{"formula": "BaSi2B2O8", "sg": "Pnma", "xc": "r²SCAN", "∂Eg/∂p [meV/GPa]": 118, "calculated bandgap volume deformation potential αV [eV]": -7.71, "calculated V(∂Eg^dir/∂V) [eV]": -8.25, "bulk modulus of elasticity [GPa]": 65.1}
{"formula": "Al2InSb3", "sg": "#9", "xc": "r2SCAN+rVV10", "minimum aluminum–antimony bond distance d_min [Å]": 2.66, "minimum indium–antimony bond distance d_min [Å]": 2.80}
{"formula": "Rh2ScB2", "sg": "#139", "xc": "r²SCAN", "electric field gradient (EFG) Vzz at boron nuclei [×10²¹ V/m²]": -0.35, "B quadrupolar asymmetry parameter ηQ": 0.00, "absolute value of eQV_zz/h at the boron nucleus [MHz]": 0.347, "max. NQR freq. (B) [MHz]": 0.174}
{"formula": "VMnO3", "sg": "#2", "xc": "r2SCAN+U", "effective mass of holes at an angle of 15° to [10−1] [m₀]": 6.1, "hole effective mass at 20° from the normal to the ac plane [m₀]": 15, "effective mass of holes at an angle of 15° to [101] [m₀]": 26}
{"formula": "NiNbGe2", "sg": "#129", "xc": "r²SCAN", "formation energy from the elements [eV/atom]": -0.37}
{"formula": "MnMgGeO4", "sg": "#62", "xc": "r2SCAN+U", "electron mass parallel to the c-axis [m₀]": 0.36, "electron effective mass along b [m₀]": 0.40, "effective electron mass in the a direction [m₀]": 0.41}
{"formula": "Ti3SnO", "sg": "Cmcm", "xc": "r²SCAN", "Im ε_inter at ħω = 3 eV": 13, "Im ε_inter at ħω = 5 eV": 8.1}
{"formula": "Sn2GaAg", "sg": "#123", "xc": "r²SCAN", "wavelength of the reflectance dip [nm]": 650, "dip reflectivity R_dip [%]": 80}
{"formula": "In5TiMg4", "sg": "#123", "xc": "r²SCAN", "electric field gradient (EFG) Vzz at titanium nuclei [×10²¹ V/m²]": -2.37, "Ti quadrupolar asymmetry parameter ηQ": 0.04, "absolute value of eQV_zz/h at the titanium nucleus [MHz]": 14.1, "max. NQR freq. (Ti) [MHz]": 3.03}
{"formula": "K2Cl3F6", "sg": "P-1", "xc": "r²SCAN", "E_above_hull [meV per atom]": 27, "E_coh per atom [eV/atom]": 2.47, "volumetric mass density [g/cm3]": 2.32}
{"formula": "Mn2Fe3CrP6O24", "sg": "#1", "xc": "r2SCAN+U", "electron DOS effective mass [m₀]": 6.5, "conduction-band effective DOS at room temperature [cm⁻³]": 4.2e+20, "energy distance to the next-lowest conduction band with the same spin orientation [eV]": 0.07, "energy of the opposite-spin conduction band minimum above the CBM [eV]": 1.99, "hole effective mass mp* [m₀]": 2.9, "hole DOS effective mass [m₀]": 2.9}
{"formula": "La2Au6Al3", "sg": "R-3c", "xc": "r²SCAN", "modulus of rigidity [GPa]": 34.7, "elastic modulus (E) [GPa]": 94.3, "Poisson's ratio": 0.36, "volumetric mass density [g/cm3]": 11.5, "bulk modulus of elasticity [GPa]": 112, "universal anisotropy factor AU": 0.15}